- splitting of surface-bound N2O into surface-bound N2 and O on the iridium (111) surface already carrying 1.9 ethylcyclopentadienyl ligands per square nanometer, 1.61 nm² cell: harmonic transition-state theory on RPBE//rev-vdW-DF2 (remark: no saddle was found on the path) log10 kb (s⁻¹ per site, unit coverages) at 300 °C -3.8, common logarithm of the reaction probability per surface collision from the gas phase at 300 °C, layer blocking not included -6.4
- a-MgSiO3, reaction Si-O + H2 → Si-H + H-O of one molecule with one Si-O bond, at one 1.65 Å bond picked for a low transition state, with the attacked Si bonded to 4 O, and the leaving O to 1 Si and 2 Mg at angles of 93° and 113° to the bond: r2SCAN+rVV10 (remark: a learned potential made the glass) zero-point energy correction to the pre-reaction complex energy (relative to the free gas and the empty glass) 0.14 eV
- reaction Sc(Me-amd)Cp2(g) + 4 Al(CH3)3(g) → Al3Sc(s) + AlCp(g) + 19/2 C2H4(g) + 2 HCN(g) + 5 H2(g), Me-amd: N,N'-dimethylacetamidinate: CCSD(T) with measured sublimation enthalpies and rev-vdW-DF2's formation energy of the solid heat of reaction at 298 K (ΔH) 12.03 eV
- bare AlN(10-10) surface, C atom (bonded to 2 H, N and C; C-N 1.51 Å, C-C 1.52 Å) of intact adsorbed Hf(NEtMe)4, coverage 0.59 per nm²: r2SCAN ΔSCF on r2SCAN+rVV10 geometries (remark: its lab check passed, but had no case like this; partly dissociated, with a bond stretched by over 18%; at best metastable, as a reacted form is lower) C 1s BE (vs. E_vac of the adsorbate-free surface, one-point calibration to experiment) 290.23 eV
- baddeleyite-type HfO2, complex formed by a W substitutional on Hf and a Hf vacancy defect, charge -1, spin 1/2, about C1 symmetry, nucleus: W with 7 O at 1.75 to 2.30 Å, part of the defect, 3.67 Å from the atom with the most spin: PBEsol on HSE06 geometries (remark: transition-metal guests' couplings missed their lab check; this charge is never the stable one; the isotropic part lacks core polarization) anisotropic ¹⁸³W hyperfine coupling constant b (A∥ = a + 2b) -0.11 MHz
- an O vacancy near the interface of HfO2/SiO2 on Si(110), 0.5 Å into the amorphous SiO2 from interface 1, the upper (110) face of Si against SiO2, total charge +1, reaction: among the atoms of Si-H-Si, a step that breaks Si-H and forms Si-Si and O-H: r2SCAN + harmonic transition-state theory (remark: one path at one site in one model; a more direct path may be much lower; more than one step, with one saddle converged; the products have a lower arrangement; only H's modes are counted; no tunnelling; not checked against measurements) reverse-rate isotope ratio, H over D, at T = 125 °C 2.7, reverse-rate isotope ratio, H over D, at T = 400 °C 1.9
- reaction MoOCl3* + H* → MoOCl2* + HCl* on Mo(110) precovered with 10.7 H per nm², 1.12 nm² cell: harmonic transition-state theory on rev-vdW-DF2 (remark: this method missed its lab check on clean surfaces' barriers; it may split as it lands; the barrier may be too high, as the path starts above the reactants' lowest state; the path's real top is probably higher; only an estimate, as no saddle converged; may be too fast, as any rise to the separated fragments isn't counted) lg(kf/s⁻¹) at 200 °C, site-normalised, unit coverages -9.5, lg(kf/s⁻¹) at 300 °C, site-normalised, unit coverages -5.0, lg(kf/s⁻¹) at 400 °C, site-normalised, unit coverages -1.9
- AlClI3* → AlI3* + Cl* step on Al-terminated D0₂₃-ZrAl3(110): RPBE//rev-vdW-DF2 (remark: an earlier saddle may be higher) activation energy from the adsorbed reactant 0.90 eV
- hydroxylated (101) face of α-cristobalite SiO2 with 4.9 OH nm⁻² present as single silanols, gain peak (mostly the rock of CH3 bonded to O) in the infrared difference spectrum (after less before, reacting groups only, field normal to the surface, 20 cm-1 line width) of the step O-HfCl3* + MeOH → O-HfCl2(OMe)* + HCl (earlier: HfCl4 binds at O-H and loses Cl as HCl), 1.6 nm² cell: r2SCAN+rVV10 (remark: such values missed their lab check in r2SCAN+rVV10; the product may have lower forms) vibrational frequency in the harmonic approximation 1181 cm^-1
- bixbyite In2O3 [Ia-3, cubic], C substitutional on O, net spin 1 μB at charge +3 and 0 μB at charge +2: DD-r2SCAN (remark: it has rearranged away from the named sites; a lower state was found; one charge is never the lowest (negative U); the host also self-traps holes; such values missed their lab check) vertical transition energy for radiative hole capture, initial charge state +2 1.02 eV
- cubic BAs [F-43m], He migration by the interstitial mechanism, path: the lowest for long-range travel, charge 0: r²SCAN (remark: not checked against measurements) migration barrier at a hydrostatic volumetric strain of -1.5% 1.296 eV, migration barrier at a hydrostatic volumetric strain of +1.5% 1.238 eV, diffusion barrier with -2% equibiaxial strain applied in the (001) plane (most favourable orientation) 1.321 eV, diffusion barrier with +2% equibiaxial strain applied in the (001) plane (most favourable orientation) 1.202 eV, diffusion barrier for the most favourable orientation under uniaxial [110] loading, strain -1% 1.247 eV, diffusion barrier for the most favourable orientation under uniaxial [110] loading, strain +1% 1.219 eV
- amorphous In-Zn oxide (In:Zn = 1:3), O atom (bonded to 2 In and 2 Zn; to 1 In and 3 Zn without the defect; 2.99 Å from the defect) at interstitial H (charge +1; as a hydroxyl; nearest metals Zn at 2.3 Å, Zn at 2.5 Å, In at 2.6 Å, In at 2.9 Å and Zn at 2.9 Å): r²SCAN (remark: not checked against measurements; a learned potential made the glass; includes a lasting rearrangement of the glass; without the cell's charged background, about 0.2 eV higher per unit of positive charge; with the core hole its sign may differ) initial-state ΔBE(O 1s) vs. the O mean in the defect-free film -0.32 eV, initial-state O 1s core-level binding energy shift relative to the same atom in the defect-free structure -0.13 eV